Simulation summary

When a 2 QL α-In2Se3 film (octahedral sides out, tetrahedral sides in) sheared from AcBbA BcCaB to AcBbA CaAbC stacking order (under a vertical pressure of 1 GPa, sites lettered from the bottom, anions in capitals) is calculated with rev-vdW-DF2 (remark: not checked against measurements; a layer's own planes slip at some shifts, so it may keep its form only by symmetry; sensitive to the choice of valence shells; a change to the β form may be easier than sliding), the sliding barrier is 32.43 meV per unit cell and the sliding barrier per area is 2.276 meV/Å².

We ran r2SCAN+rVV10 on a parallel bilayer of GaS on H-MoTe2 sliding from AbA BccB to AbA CaaC stacking (sites lettered from the bottom, anions in capitals, strained to a common lattice) (remark: not checked against measurements) and found that its sliding barrier (out of AbA BccB stacking) is 19.17 meV per unit cell, its sliding barrier per area (out of AbA BccB stacking) is 1.750 meV/Å² and its sliding barrier (out of AbA CaaC stacking) is 9.33 meV per unit cell.

We ran rev-vdW-DF2 on a two-layer H-MoTe2 slab in parallel orientation shearing from AbA-BcB to AbA-CaC stacking order (under a vertical pressure of 0.5 GPa, sites lettered from the bottom, anions in capitals) (remark: not checked against measurements; sensitive to the choice of valence shells) and found that its sliding barrier is 27.48 meV per unit cell, its sliding barrier per area is 2.557 meV/Å² and its peak interlayer shear stress is 637 MPa.

We ran r2SCAN+rVV10 on a parallel SnSe2-on-HfSe2 bilayer undergoing a sliding-induced stacking transition from AbC AbC to AbC BcA (sites lettered from the bottom, anions in capitals, strained to a common lattice) (remark: not checked against measurements) and found that its sliding barrier (out of AbC AbC stacking) is 22.03 meV per unit cell, its sliding barrier per area (out of AbC AbC stacking) is 1.780 meV/Å², its sliding barrier (out of AbC BcA stacking) is 8.07 meV per unit cell and its peak interlayer shear stress (out of AbC AbC stacking) is 357 MPa.

We ran optB86b-vdW on a 0°-aligned MoS2 bilayer undergoing interlayer slip from AbA-BcB to AbA-CaC stacking (under a vertical pressure of 0.5 GPa, sites lettered from the bottom, anions in capitals) (remark: not checked against measurements; sensitive to the choice of valence shells) and found that its sliding barrier is 18.50 meV per unit cell, its sliding barrier per area is 2.138 meV/Å² and its peak interlayer shear stress is 593 MPa.

We ran optB86b-vdW on a 0°-aligned WSe2 bilayer undergoing interlayer slip from AbA-BcB to AbA-CaC stacking (under a vertical pressure of 0.5 GPa, sites lettered from the bottom, anions in capitals) (remark: not checked against measurements; sensitive to the choice of valence shells) and found that its sliding barrier is 19.16 meV per unit cell, its sliding barrier per area is 2.036 meV/Å² and its peak interlayer shear stress is 540 MPa.

We ran rev-vdW-DF2 on a 0°-aligned MoSe2 bilayer undergoing interlayer slip from AbA-BcB to AbA-CaC stacking (under a vertical pressure of 0.5 GPa, sites lettered from the bottom, anions in capitals) (remark: not checked against measurements; sensitive to the choice of valence shells) and found that its sliding barrier is 20.86 meV per unit cell, its sliding barrier per area is 2.220 meV/Å² and its peak interlayer shear stress is 590 MPa.

When the parallel SnSe2 (top)/GaSe (bottom) heterobilayer switched from AbbA BcA to AbbA CaB stacking by interlayer sliding (sites lettered from the bottom, anions in capitals, strained to a common lattice) is calculated with r2SCAN+rVV10 (remark: not checked against measurements), the sliding barrier (out of AbbA BcA stacking) is 16.92 meV per unit cell, the sliding barrier per area (out of AbbA BcA stacking) is 1.367 meV/Å² and the sliding barrier (out of AbbA CaB stacking) is 11.58 meV per unit cell.

We ran optB86b-vdW on an antiparallel PtS2 bilayer undergoing an interlayer translation from the AbC AcB to the AbC BaC registry (under a vertical pressure of 4 GPa, sites lettered from the bottom, anions in capitals) (remark: not checked against measurements; sensitive to the choice of valence shells) and found that its sliding barrier is 56.91 meV per unit cell, its sliding barrier per area is 5.232 meV/Å² and its peak interlayer shear stress is 1275 MPa.

We ran r2SCAN+rVV10 on a parallel bilayer of GaSe-type AlS on H-MoTe2 sliding from AbA BccB to AbA CaaC stacking (sites lettered from the bottom, anions in capitals, strained to a common lattice) (remark: not checked against measurements) and found that its sliding barrier (out of AbA BccB stacking) is 16.60 meV per unit cell, its sliding barrier per area (out of AbA BccB stacking) is 1.524 meV/Å², its sliding barrier (out of AbA CaaC stacking) is 8.73 meV per unit cell and its peak interlayer shear stress (out of AbA BccB stacking) is 343 MPa.

We ran r2SCAN+rVV10 on an antiparallel bilayer of SnSe2 on ZrSe2 sliding from AbC AcB to AbC BaC stacking (sites lettered from the bottom, anions in capitals, strained to a common lattice) (remark: not checked against measurements) and found that its sliding barrier (out of AbC AcB stacking) is 21.13 meV per unit cell, its sliding barrier per area (out of AbC AcB stacking) is 1.686 meV/Å², its sliding barrier (out of AbC BaC stacking) is 8.59 meV per unit cell and its peak interlayer shear stress (out of AbC AcB stacking) is 352 MPa.

When a parallel bilayer of SnS2 on GaS sliding from AbbA BcA to AbbA CaB stacking (sites lettered from the bottom, anions in capitals, strained to a common lattice) is calculated with r2SCAN+rVV10 (remark: not checked against measurements), the sliding barrier (out of AbbA BcA stacking) is 15.30 meV per unit cell, the sliding barrier per area (out of AbbA BcA stacking) is 1.354 meV/Å² and the sliding barrier (out of AbbA CaB stacking) is 11.90 meV per unit cell.